First-principles data

compound	symmetry	case	theory	net spin moment [μB/atom]
BaYMn4P4	P4/mmm	at 6 GPa	DFT-r2SCAN	0.8
Mg6MnO8	Fm-3m	-0.5% uniaxial strain along [001]	PBEsol+SOC	0.2
Na2HgMnCl6	R3	-	DFT (LDA)	0.5
LiMgFeO3	Imm2	-1.5% uniaxial strain along [001]	DFT-HSE06	0.0